Computed values

Formula & Space group & Method & Result \\
\hline
CaMg2Al2N4 & Cm & r²SCAN & electron mass 22° off the [101] direction 0.30 m_e; me*[010] 0.35 m_e; electron mass 4° off the [10−1] direction 0.37 m_e \\
AgGaSeTe & I2_12_12_1 & r2SCAN+rVV10 & electron effective mass along the c axis 0.094 m_e; a-axis electron effective mass 0.098 m_e; me*[010] 0.12 m_e \\
In2P4Sr3 & C2/c & r2SCAN+rVV10 & me*[010] 0.28 m_e; electron effective mass along the c axis 0.59 m_e; a-axis electron effective mass 0.85 m_e \\
BBaF2GaO3 & P6_3/m & r²SCAN & me* in the ab plane 0.50 m_e; electron effective mass along the c axis 0.51 m_e \\